Calculated properties

| crystal | case | method | remark | ΔE_ads (negative for stable adsorption) [eV] | weakening of adsorption relative to the clean surface (positive if weaker) [eV] |
|---|---|---|---|---|---|
| Mo(CO)6 adsorbed on Mo(321) precovered with 6.6 CO per nm² | 1.67 nm² cell | RPBE//rev-vdW-DF2 | the same calculation in rev-vdW-DF2 missed its lab check on clean surfaces; an adsorbed state may be short-lived | -0.21 | 2.19 |